Relaxed structures from a DFT study of interstitial H near the interface of Al2O3 on 4H-SiC(0001)

They can include metastable forms and reference structures, such as a clean host or a free molecule. Learned potentials proposed many of the starting structures, and made any amorphous part.

A periodic cell (Al50C75H5O81Si75, net moment 1 μB), relaxed in r2SCAN:
286
Lattice="11.0974 0 0 -0.4268 11.0892 0 0.2194 0.2714 24.2736" pbc="T T T"
C 8.176 0.782 0.119
C 10.309 3.065 0.219
C 7.309 3.734 0.207
C 4.282 4.439 0.174
C 6.48 6.656 0.208
C 0.421 8.216 0.184
C 8.673 8.903 0.244
C 5.595 9.64 0.224
C 0.05 0.093 0.258
C 5.177 1.515 0.323
C 3.467 7.562 0.279
C 2.572 10.497 0.286
C 2.215 2.343 0.36
C 1.272 5.208 0.358
C 9.455 5.967 0.416
Si 6.494 0.259 0.821
Si 8.602 2.504 0.789
Si 5.611 3.267 0.848
Si 4.752 6.187 0.764
Si 1.718 7.012 0.778
Si 6.891 8.396 0.796
Si 0.461 1.841 0.876
Si 7.727 5.439 0.889
Si 3.937 9.232 0.942
Si 0.874 9.881 0.884
Si 8.994 10.662 0.853
Si 3.496 1.079 0.993
Si 2.651 4.052 1.002
Si 10.693 4.72 1.05
Si 9.911 7.685 0.974
C 6.472 0.302 2.739
C 8.598 2.517 2.725
C 4.737 6.228 2.703
C 1.761 6.967 2.725
C 6.909 8.433 2.718
C 3.474 1.062 2.833
C 0.493 1.8 2.771
C 5.602 3.27 2.754
C 2.618 4.024 2.845
C 7.73 5.468 2.78
C 9.883 7.702 2.829
C 3.892 9.219 2.803
C 0.911 9.924 2.768
C 9.025 10.663 2.75
C 10.714 4.736 2.879
Si 1.757 0.557 3.419
Si 9.869 1.3 3.391
Si 6.894 2.029 3.375
Si 3.915 2.791 3.442
Si 8.994 4.231 3.431
Si 6.019 4.996 3.389
Si 3.047 5.762 3.406
Si 0.069 6.475 3.439
Si 8.162 7.197 3.406
Si 5.189 7.949 3.366
Si 2.189 8.685 3.404
Si 10.298 9.433 3.415
Si 7.317 10.159 3.381
Si 4.349 10.919 3.431
Si 0.91 3.509 3.458
C 1.761 0.554 5.305
C 9.871 1.301 5.292
C 6.884 2.033 5.28
C 3.903 2.78 5.321
C 0.913 3.508 5.332
C 9.007 4.245 5.316
C 6.021 4.998 5.287
C 3.045 5.745 5.302
C 0.064 6.472 5.321
C 8.162 7.208 5.297
C 5.179 7.948 5.273
C 2.188 8.685 5.298
C 10.3 9.437 5.301
C 7.312 10.162 5.28
C 4.329 10.912 5.311
Si 6.463 0.307 5.921
Si 3.47 1.051 5.933
Si 0.481 1.783 5.939
Si 8.583 2.524 5.931
Si 5.615 3.273 5.926
Si 2.621 4.015 5.94
Si 10.722 4.743 5.942
Si 7.73 5.486 5.928
Si 4.751 6.231 5.927
Si 1.766 6.965 5.945
Si 9.87 7.708 5.926
Si 6.882 8.441 5.921
Si 3.899 9.18 5.924
Si 0.91 9.917 5.932
Si 9.015 10.664 5.92
C 6.452 0.302 7.802
C 3.468 1.05 7.812
C 0.485 1.781 7.82
C 8.577 2.524 7.817
C 5.615 3.276 7.811
C 2.62 4.009 7.824
C 10.722 4.741 7.824
C 7.739 5.491 7.808
C 4.752 6.228 7.815
C 1.764 6.955 7.827
C 9.87 7.71 7.802
C 6.876 8.44 7.807
C 3.893 9.18 7.817
C 0.913 9.909 7.814
C 9.012 10.664 7.803
Si 8.146 0.794 8.443
Si 5.181 1.546 8.431
Si 10.288 3.007 8.441
Si 4.331 4.502 8.448
Si 9.444 5.991 8.448
Si 8.582 8.936 8.441
Si 10.728 11.138 8.44
Si 2.196 2.282 8.453
Si 7.316 3.782 8.462
Si 1.333 5.23 8.463
Si 6.462 6.714 8.46
Si 3.469 7.455 8.46
Si 0.478 8.182 8.453
Si 5.601 9.668 8.461
Si 2.614 10.418 8.456
C 8.123 0.788 10.335
C 5.178 1.557 10.3
C 10.274 2.992 10.321
C 4.329 4.495 10.342
C 9.458 6.006 10.318
C 6.467 6.708 10.343
C 0.484 8.169 10.345
C 8.576 8.943 10.316
C 10.73 11.122 10.322
C 2.201 2.286 10.361
C 7.323 3.801 10.377
C 1.33 5.211 10.367
C 3.458 7.449 10.356
C 5.59 9.662 10.364
C 2.612 10.428 10.358
Si 0.477 1.767 10.91
Si 8.557 2.507 10.905
Si 5.621 3.272 10.934
Si 10.691 4.732 10.95
Si 8.998 10.66 10.912
Si 6.409 0.302 10.982
Si 3.49 1.069 10.963
Si 2.625 4.009 10.957
Si 7.787 5.546 11.039
Si 4.765 6.226 10.956
Si 1.752 6.927 10.972
Si 9.859 7.727 10.965
Si 6.875 8.429 11
Si 3.883 9.171 10.962
Si 0.909 9.886 10.957
H 0.505 1.723 12.385
H 4.735 6.2 12.446
O 10.581 4.67 12.533
O 9.065 10.739 12.545
O 6.186 0.362 12.612
O 3.631 1.155 12.638
O 8.436 2.441 12.564
O 5.602 3.198 12.604
O 2.77 4.021 12.638
O 1.823 6.879 12.632
O 9.744 7.902 12.617
O 6.909 8.293 12.597
O 3.774 9.262 12.609
O 0.887 9.686 12.599
O 8 5.71 12.668
Al 4.255 10.828 13.48
Al 4.002 2.901 13.576
Al 8.108 7.432 13.561
Al 9.357 4.115 13.672
Al 1.985 8.482 13.69
Al 10.158 9.44 13.698
Al 9.562 1.054 13.755
Al 6.899 2.357 13.755
Al 2.541 5.421 13.948
O 10.323 2.628 14.145
O 10.486 11.132 14.399
O 7.958 1.029 14.607
O 5.133 1.94 14.638
O 7.732 3.771 14.587
O 8.685 8.917 14.614
O 2.706 10.141 14.585
O 3.924 4.393 14.743
O 2.86 7.083 14.732
O 0.452 8.753 14.773
O 2.037 1.704 14.867
Al 1.099 11.076 14.864
O 1.253 4.56 14.973
Al 0.701 2.814 15.071
O 9.756 5.241 15.053
O 5.16 10.438 15.115
O 7.612 6.821 15.231
Al 7.929 5.136 15.727
Al 6.676 11.174 15.774
Al 0.122 5.497 16
Al 3.821 9.61 16.048
Al 8.138 8.385 16.22
Al 4.732 1.397 16.258
Al 4.425 4.407 16.436
Al 2.821 7.165 16.493
O 10.957 2.397 16.65
O 0.959 6.898 16.632
Al 0.357 8.624 16.608
O 0.578 10.686 16.599
O 6.223 4.382 16.759
O 4.522 8 16.801
O 2.301 8.889 16.831
O 6.395 1.38 16.891
O 7.355 10.011 16.896
O 3.466 11.124 16.988
O 4.039 2.785 17.145
O 9.689 8.465 17.144
O 8.87 5.046 17.314
O 3.232 5.542 17.28
Al 0.229 0.94 17.566
Al 6.851 2.944 17.692
O 0.33 4.716 17.66
O 7.283 7.438 17.694
Al 10.033 3.567 17.777
Al 1.922 10.456 17.824
O 8.527 2.611 18.099
Al 5.622 7.774 18.175
O 1.844 1.096 18.361
Al 8.614 6.456 18.353
Al 1.86 5.192 18.456
O 9.652 11.225 18.546
Al 3.263 2.123 18.591
O 0.559 9.067 18.605
Al 7.103 10.303 18.68
O 5.527 9.471 18.873
Al 9.878 9.045 18.985
O 2.367 3.561 19.21
O 10.62 2.624 19.271
O 2.692 9.99 19.305
Al 9.151 1.447 19.416
O 6.151 3.427 19.352
O 5.344 6.433 19.45
O 9.794 7.213 19.406
O 4.589 1.171 19.46
O 7.355 0.797 19.563
O 8.155 9.28 19.601
O 1.695 6.485 19.693
Al 4.294 10.449 19.675
O 8.096 5.49 19.755
Al 1.776 8.432 19.812
Al 6.439 5.083 19.935
Al 1.003 2.875 20.148
Al 5.929 1.998 20.439
O 3.383 8.171 20.605
Al 9.386 6.262 20.912
O 10.154 9.644 20.933
O 1.522 1.372 21.04
Al 4.397 6.863 20.962
O 9.616 1.085 21.209
O 0.69 4.238 21.188
Al 8.46 9.153 21.406
O 4.477 10.348 21.441
O 3.546 5.393 21.528
Al 1.526 5.957 21.543
O 1.316 9.262 21.466
Al 10.759 11.278 21.459
O 4.452 2.512 21.608
O 8.241 7.37 21.71
O 7.207 2.292 21.794
O 6.444 5.089 21.779
O 10.895 6.815 21.759
O 5.705 7.813 21.788
O 9.227 4.642 22
Al 2.983 9.34 22.013
O 7.194 10.294 21.995
Al 3.001 1.436 22.109
Al 8.236 0.872 22.367
H 2.063 7.198 22.416
Al 7.654 3.91 22.505
Al 6.845 6.743 22.542
Al 0.009 8.479 22.478
Al 5.637 9.509 22.535
Al 4 4.051 22.584
Al 10.83 4.19 22.705
O 0.383 0.384 23.134
O 9.354 9.148 23.112
O 2.737 10.979 23.068
O 2.643 2.811 23.179
O 3.821 8.394 23.216
O 1.221 5.144 23.26
H 5.372 1.769 23.503
H 9.73 6.284 23.601

A periodic cell (Al50C75H5O81Si75, net moment 1 μB), relaxed in r2SCAN:
286
Lattice="11.0974 0 0 -0.4268 11.0892 0 0.2194 0.2714 24.2736" pbc="T T T"
C 8.144 0.782 0.113
C 5.555 9.635 0.084
C 10.291 3.055 0.23
C 7.291 3.735 0.223
C 4.26 4.441 0.194
C 6.466 6.659 0.197
C 0.436 8.168 0.155
C 8.697 8.884 0.23
C 2.55 10.471 0.17
C 0.018 0.038 0.265
C 5.145 1.514 0.285
C 3.427 7.411 0.294
C 2.176 2.332 0.36
C 1.265 5.205 0.395
C 9.439 5.956 0.422
Si 6.821 8.419 0.748
Si 3.894 9.16 0.748
Si 6.439 0.246 0.771
Si 8.569 2.51 0.798
Si 5.582 3.259 0.831
Si 4.732 6.17 0.795
Si 0.86 9.858 0.835
Si 3.461 1.06 0.923
Si 0.425 1.842 0.884
Si 7.703 5.443 0.892
Si 1.708 6.979 0.852
Si 8.937 10.71 0.882
Si 2.62 4.038 1.012
Si 9.924 7.666 0.981
Si 10.68 4.719 1.059
C 6.439 0.281 2.701
C 8.573 2.504 2.728
C 5.579 3.252 2.742
C 4.731 6.2 2.72
C 6.882 8.434 2.68
C 3.858 9.185 2.684
C 0.896 9.905 2.734
C 3.444 1.036 2.78
C 0.462 1.776 2.768
C 7.71 5.459 2.781
C 1.728 6.947 2.763
C 9.869 7.688 2.829
C 8.993 10.649 2.752
C 2.597 4.006 2.851
C 10.693 4.72 2.886
Si 5.157 7.937 3.326
Si 1.738 0.536 3.394
Si 9.84 1.293 3.398
Si 6.862 2.009 3.357
Si 3.893 2.766 3.42
Si 8.97 4.221 3.432
Si 6.002 4.976 3.393
Si 3.033 5.743 3.413
Si 8.136 7.193 3.388
Si 2.174 8.672 3.377
Si 10.284 9.422 3.401
Si 7.277 10.149 3.368
Si 4.313 10.882 3.366
Si 0.89 3.494 3.458
Si 0.045 6.459 3.459
C 5.158 7.941 5.247
C 1.743 0.539 5.286
C 9.852 1.287 5.291
C 6.863 2.014 5.268
C 3.885 2.758 5.304
C 0.894 3.492 5.33
C 8.987 4.232 5.317
C 6.006 4.98 5.288
C 3.028 5.728 5.304
C 0.042 6.457 5.332
C 8.14 7.201 5.285
C 2.175 8.675 5.279
C 10.285 9.426 5.289
C 7.291 10.149 5.268
C 4.306 10.888 5.267
Si 6.438 0.289 5.903
Si 3.455 1.03 5.912
Si 0.465 1.766 5.932
Si 8.56 2.508 5.926
Si 5.596 3.254 5.917
Si 2.606 3.996 5.932
Si 10.702 4.728 5.944
Si 7.712 5.476 5.923
Si 4.737 6.22 5.916
Si 1.751 6.954 5.938
Si 9.85 7.698 5.922
Si 6.859 8.43 5.91
Si 3.882 9.167 5.907
Si 0.897 9.904 5.919
Si 8.995 10.649 5.914
C 6.434 0.287 7.793
C 3.456 1.035 7.797
C 0.471 1.767 7.814
C 8.562 2.51 7.814
C 5.602 3.261 7.803
C 2.608 3.995 7.816
C 10.708 4.728 7.824
C 7.726 5.483 7.804
C 4.74 6.221 7.808
C 1.751 6.946 7.822
C 9.854 7.702 7.8
C 6.86 8.43 7.802
C 3.88 9.169 7.806
C 0.9 9.898 7.805
C 8.996 10.651 7.799
Si 8.129 0.781 8.441
Si 5.168 1.532 8.424
Si 2.185 2.268 8.442
Si 10.274 2.994 8.439
Si 4.32 4.491 8.437
Si 9.431 5.982 8.446
Si 0.465 8.172 8.45
Si 8.567 8.926 8.442
Si 2.603 10.406 8.448
Si 10.714 11.124 8.433
Si 7.304 3.772 8.456
Si 1.322 5.218 8.457
Si 6.451 6.705 8.458
Si 3.458 7.447 8.454
Si 5.585 9.655 8.46
C 8.111 0.776 10.341
C 5.17 1.546 10.296
C 10.264 2.982 10.321
C 4.322 4.486 10.331
C 9.45 5.999 10.317
C 6.46 6.701 10.346
C 0.477 8.162 10.345
C 8.566 8.936 10.322
C 10.721 11.113 10.317
C 2.192 2.276 10.351
C 7.317 3.795 10.369
C 1.322 5.203 10.362
C 3.45 7.444 10.354
C 5.576 9.648 10.372
C 2.604 10.421 10.355
Si 0.47 1.758 10.905
Si 8.546 2.5 10.908
Si 5.617 3.264 10.921
Si 2.618 3.999 10.946
Si 10.683 4.725 10.947
Si 4.756 6.216 10.948
Si 8.993 10.654 10.92
Si 6.395 0.288 10.988
Si 3.481 1.063 10.96
Si 7.781 5.539 11.041
Si 1.747 6.917 10.967
Si 9.853 7.72 10.968
Si 6.869 8.418 11.01
Si 3.867 9.165 10.972
Si 0.902 9.882 10.955
H 0.505 1.709 12.38
H 4.722 6.188 12.44
O 10.573 4.673 12.531
O 6.168 0.329 12.618
O 3.621 1.159 12.636
O 8.423 2.447 12.567
O 5.61 3.197 12.591
O 2.768 4.015 12.622
O 1.843 6.874 12.63
O 9.754 7.897 12.62
O 6.916 8.285 12.61
O 3.729 9.267 12.633
O 0.893 9.694 12.6
O 9.088 10.742 12.557
O 8.002 5.703 12.672
Al 4.236 10.863 13.508
Al 4.019 2.925 13.558
Al 8.115 7.425 13.584
Al 9.344 4.128 13.672
Al 2.045 8.5 13.673
Al 10.176 9.439 13.7
Al 9.57 1.052 13.777
Al 6.901 2.378 13.77
Al 2.561 5.449 13.921
O 10.324 2.635 14.139
O 10.481 11.119 14.454
O 7.96 1.041 14.614
O 5.129 1.954 14.627
O 7.727 3.789 14.595
O 8.726 8.887 14.635
O 3.959 4.439 14.688
O 2.864 7.111 14.739
O 2.74 10.176 14.653
O 0.51 8.783 14.772
O 2.03 1.685 14.884
O 1.27 4.578 14.935
Al 1.104 11.059 14.906
Al 0.71 2.821 15.056
O 9.755 5.243 15.063
O 5.126 10.557 15.209
O 7.614 6.824 15.265
Al 7.91 5.136 15.765
Al 6.702 11.231 15.831
Al 0.145 5.535 15.946
Al 3.838 9.627 16.129
Al 4.737 1.34 16.244
Al 8.153 8.397 16.253
Al 4.452 4.399 16.381
Al 2.89 7.184 16.509
O 10.975 2.369 16.629
Al 0.423 8.662 16.58
O 0.993 6.918 16.656
O 4.576 8.024 16.737
O 0.658 10.654 16.666
O 6.217 4.353 16.79
O 6.375 1.406 16.91
O 2.345 8.897 16.944
O 7.424 10.043 16.892
O 3.951 2.78 16.991
O 3.253 5.527 17.238
O 9.764 8.533 17.16
O 3.528 11.08 17.208
O 8.848 5.1 17.345
Al 0.269 0.927 17.541
O 0.326 4.692 17.548
Al 10.012 3.584 17.709
Al 6.827 2.927 17.787
O 7.254 7.53 17.756
O 8.539 2.607 17.994
Al 1.95 10.427 18.06
Al 1.851 5.122 18.333
Al 5.478 7.795 18.27
O 1.836 1.115 18.413
Al 8.564 6.496 18.401
Al 3.23 2.205 18.476
O 9.775 11.21 18.605
O 0.686 9.093 18.709
Al 7.18 10.253 18.681
O 5.542 9.563 18.891
Al 9.953 9.064 18.962
O 10.581 2.678 19.229
O 2.324 3.575 19.162
O 4.6 1.474 19.302
Al 9.148 1.458 19.341
O 7.481 0.758 19.435
O 9.838 7.23 19.408
O 6.239 3.427 19.463
O 5.442 6.437 19.521
O 3.471 7.884 19.454
Al 4.452 10.816 19.542
O 8.28 9.295 19.638
O 1.496 6.219 19.685
Al 1.737 7.989 19.655
O 8.127 5.516 19.811
O 2.748 10.372 19.797
Al 6.459 5.098 20.008
Al 0.969 2.847 20.082
Al 5.793 1.995 20.623
Al 9.429 6.227 20.913
Al 4.382 7.324 20.875
O 1.441 1.402 21.076
O 10.311 9.656 21.073
O 9.577 1.182 21.185
O 0.715 4.116 21.248
O 4.98 11.233 21.227
O 1.494 8.575 21.375
Al 8.509 9.147 21.423
Al 11.075 0.309 21.474
Al 1.479 5.78 21.47
Al 2.674 9.855 21.515
O 4.329 2.781 21.581
O 5.961 7.934 21.625
O 3.384 5.794 21.659
O 7.173 2.331 21.846
O 6.448 5.125 21.842
O 10.969 6.718 21.762
O 8.397 7.364 21.796
O 3.984 8.898 21.934
O 9.245 4.623 22.018
O 7.311 10.324 21.984
Al 2.958 1.654 22.072
Al 8.203 0.919 22.347
Al 5.594 9.718 22.256
Al 0.017 8.412 22.44
Al 7.648 3.936 22.53
Al 6.885 6.801 22.518
Al 3.938 4.302 22.586
Al 10.828 4.175 22.741
O 2.622 11.102 22.861
O 0.244 0.259 23.154
O 2.546 2.931 23.192
O 9.349 9.124 23.171
O 1.208 5.244 23.253
H 5.351 1.784 23.465
H 3.601 7.67 23.478
H 9.71 6.269 23.608

A periodic cell (Al50C75H5O81Si75, net moment 1 μB), relaxed in r2SCAN:
286
Lattice="11.0974 0 0 -0.4268 11.0892 0 0.2194 0.2714 24.2736" pbc="T T T"
C 8.169 0.771 0.118
C 10.328 3.065 0.217
C 7.334 3.705 0.199
C 4.279 4.356 0.164
C 6.557 6.643 0.208
C 3.217 7.688 0.161
C 0.377 8.216 0.203
C 5.564 9.606 0.172
C 0.037 0.082 0.286
C 5.179 1.486 0.32
H 3.977 6.894 0.269
C 8.647 8.899 0.255
C 2.554 10.511 0.265
C 2.202 2.342 0.371
C 1.294 5.233 0.368
C 9.474 5.953 0.435
Si 6.481 0.239 0.805
Si 8.613 2.49 0.783
Si 6.876 8.385 0.786
Si 0.454 1.827 0.876
Si 5.64 3.231 0.867
Si 7.753 5.398 0.918
Si 1.618 7.021 0.862
Si 3.891 9.261 0.884
Si 0.851 9.896 0.875
Si 8.987 10.662 0.853
Si 3.482 1.084 0.973
Si 2.635 4.05 0.997
Si 5.142 5.77 0.978
Si 9.878 7.686 0.987
Si 10.713 4.719 1.055
C 6.47 0.267 2.725
C 8.603 2.496 2.725
C 6.902 8.413 2.71
C 3.468 1.04 2.82
C 0.491 1.783 2.774
C 5.609 3.22 2.774
C 2.624 4.006 2.844
C 7.754 5.444 2.805
C 4.748 6.193 2.76
C 1.745 6.952 2.764
C 9.875 7.689 2.842
C 3.882 9.184 2.759
C 0.91 9.909 2.769
C 9.019 10.646 2.754
C 10.725 4.718 2.884
Si 1.754 0.539 3.414
Si 9.87 1.28 3.394
Si 6.899 1.993 3.376
Si 3.917 2.763 3.44
Si 9.008 4.207 3.441
Si 6.044 4.947 3.401
Si 3.041 5.74 3.414
Si 8.161 7.179 3.413
Si 5.184 7.933 3.355
Si 2.182 8.674 3.404
Si 10.296 9.421 3.416
Si 7.315 10.136 3.378
Si 4.342 10.891 3.407
Si 0.915 3.49 3.46
Si 0.056 6.459 3.46
C 1.762 0.537 5.305
C 9.874 1.281 5.296
C 6.89 2.005 5.284
C 3.905 2.759 5.322
C 0.917 3.49 5.336
C 9.014 4.222 5.326
C 6.032 4.969 5.302
C 3.045 5.725 5.307
C 0.059 6.454 5.336
C 8.158 7.191 5.305
C 5.178 7.931 5.268
C 2.19 8.67 5.3
C 10.301 9.42 5.305
C 7.312 10.14 5.28
C 4.328 10.888 5.296
Si 6.463 0.283 5.917
Si 3.472 1.03 5.928
Si 0.483 1.765 5.939
Si 8.586 2.501 5.935
Si 5.619 3.247 5.928
Si 2.624 3.994 5.941
Si 10.725 4.723 5.949
Si 7.735 5.465 5.933
Si 4.757 6.209 5.923
Si 1.767 6.948 5.946
Si 9.868 7.692 5.931
Si 6.88 8.422 5.922
Si 3.9 9.161 5.922
Si 0.911 9.901 5.931
Si 9.015 10.645 5.921
C 6.45 0.282 7.803
C 3.47 1.032 7.811
C 0.486 1.765 7.823
C 8.579 2.506 7.823
C 5.618 3.255 7.814
C 2.623 3.992 7.826
C 10.725 4.724 7.831
C 7.743 5.475 7.815
C 4.755 6.213 7.816
C 1.765 6.94 7.83
C 9.87 7.696 7.809
C 6.875 8.424 7.812
C 3.894 9.163 7.819
C 0.914 9.894 7.817
C 9.011 10.647 7.807
Si 8.145 0.777 8.444
Si 5.182 1.527 8.431
Si 10.29 2.991 8.445
Si 4.334 4.485 8.445
Si 8.582 8.921 8.444
Si 10.728 11.122 8.439
Si 2.198 2.265 8.45
Si 7.319 3.766 8.462
Si 1.337 5.214 8.462
Si 9.446 5.976 8.451
Si 6.465 6.697 8.462
Si 3.472 7.439 8.459
Si 0.479 8.168 8.455
Si 5.6 9.65 8.464
Si 2.616 10.402 8.455
C 8.121 0.774 10.34
C 5.18 1.543 10.303
C 10.275 2.98 10.328
C 4.332 4.481 10.341
C 9.462 5.995 10.322
C 8.576 8.93 10.323
C 10.73 11.11 10.323
C 2.202 2.273 10.361
C 7.326 3.789 10.377
C 1.334 5.199 10.366
C 6.47 6.693 10.351
C 3.46 7.435 10.359
C 0.487 8.156 10.35
C 5.587 9.645 10.372
C 2.613 10.416 10.362
Si 0.479 1.754 10.911
Si 8.556 2.495 10.903
Si 5.624 3.26 10.928
Si 10.697 4.723 10.949
Si 8.998 10.65 10.914
Si 6.407 0.286 10.986
Si 3.491 1.059 10.964
Si 2.627 3.997 10.952
Si 7.793 5.532 11.041
Si 4.767 6.211 10.955
Si 1.755 6.913 10.971
Si 9.861 7.717 10.968
Si 6.876 8.415 11.003
Si 3.879 9.157 10.966
Si 0.909 9.877 10.956
H 0.51 1.706 12.386
H 4.731 6.183 12.447
O 10.597 4.677 12.534
O 9.07 10.739 12.549
O 6.178 0.337 12.617
O 3.631 1.152 12.643
O 8.429 2.439 12.565
O 5.607 3.197 12.601
O 2.77 4.018 12.634
O 1.832 6.868 12.637
O 9.749 7.899 12.623
O 6.911 8.278 12.603
O 3.749 9.251 12.621
O 0.885 9.685 12.602
O 8.02 5.689 12.676
Al 4.245 10.828 13.479
Al 4.007 2.914 13.567
Al 8.121 7.435 13.564
Al 9.56 1.07 13.747
Al 9.348 4.145 13.656
Al 2.001 8.497 13.681
Al 10.165 9.452 13.694
Al 6.903 2.379 13.76
Al 2.545 5.445 13.925
O 10.317 2.649 14.132
O 10.485 11.147 14.403
O 7.957 1.044 14.609
O 5.136 1.969 14.643
O 7.734 3.786 14.595
O 8.696 8.924 14.617
O 2.707 10.162 14.604
O 3.929 4.42 14.727
O 2.866 7.109 14.733
O 0.462 8.768 14.781
O 2.035 1.72 14.874
Al 1.097 11.094 14.867
Al 0.697 2.836 15.049
O 1.258 4.584 14.96
O 9.753 5.266 15.047
O 5.146 10.471 15.134
O 7.606 6.839 15.237
Al 7.927 5.157 15.728
Al 6.675 11.198 15.776
Al 0.127 5.525 15.975
Al 3.816 9.636 16.068
Al 8.134 8.401 16.218
Al 4.729 1.408 16.252
Al 4.432 4.428 16.413
Al 2.832 7.189 16.491
O 10.944 2.419 16.626
O 0.969 6.915 16.643
Al 0.36 8.642 16.607
O 0.58 10.709 16.609
O 6.223 4.409 16.752
O 4.524 8.021 16.815
O 6.388 1.4 16.895
O 2.307 8.911 16.866
O 7.356 10.031 16.892
O 3.465 11.145 17.027
O 4.039 2.809 17.131
O 9.687 8.478 17.15
O 8.872 5.085 17.313
O 3.244 5.562 17.27
Al 0.216 0.972 17.551
O 0.328 4.729 17.631
Al 6.837 2.971 17.687
Al 10.02 3.595 17.744
O 7.277 7.46 17.711
Al 1.907 10.483 17.852
O 8.515 2.644 18.076
Al 5.617 7.799 18.197
O 1.828 1.144 18.363
Al 1.858 5.203 18.406
Al 8.632 6.496 18.357
O 9.641 11.248 18.535
Al 3.261 2.158 18.574
O 0.558 9.097 18.602
Al 7.104 10.336 18.672
O 5.522 9.508 18.867
Al 9.875 9.099 18.977
O 10.611 2.645 19.229
O 2.362 3.595 19.203
Al 9.133 1.485 19.395
O 6.151 3.481 19.351
O 9.808 7.261 19.421
O 2.658 10.069 19.37
O 7.351 0.833 19.544
O 4.588 1.227 19.457
O 5.352 6.483 19.516
O 8.156 9.313 19.599
Al 4.293 10.511 19.638
O 1.67 6.463 19.681
O 8.124 5.52 19.759
Al 1.749 8.441 19.806
Al 6.464 5.132 19.944
Al 0.991 2.868 20.105
Al 5.911 2.065 20.444
O 3.366 8.173 20.544
Al 9.413 6.305 20.922
O 10.163 9.724 20.932
O 1.494 1.396 21.034
Al 4.385 6.921 21.03
O 9.601 1.181 21.196
O 0.662 4.207 21.184
Al 1.482 5.841 21.431
Al 8.486 9.196 21.399
O 4.509 10.368 21.406
Al 11.138 0.276 21.476
O 1.316 9.138 21.469
O 4.409 2.585 21.589
O 3.406 5.506 21.609
O 11.001 6.871 21.735
O 8.231 7.409 21.682
O 7.191 2.344 21.784
O 6.435 5.144 21.782
O 5.648 7.873 21.91
Al 2.976 9.437 21.943
O 9.241 4.708 22.012
O 7.24 10.369 21.956
Al 2.966 1.486 22.109
Al 8.246 0.948 22.378
Al 7.658 3.956 22.515
Al -0.027 8.551 22.522
Al 5.723 9.614 22.48
Al 3.934 4.083 22.603
Al 6.854 6.786 22.562
Al 10.833 4.215 22.735
O 2.735 11.012 23.008
O 0.363 0.319 23.132
O 3.324 8.158 23.054
O 9.333 9.139 23.108
O 2.587 2.847 23.168
O 1.215 5.274 23.218
H 5.377 1.77 23.499
H 9.727 6.274 23.62
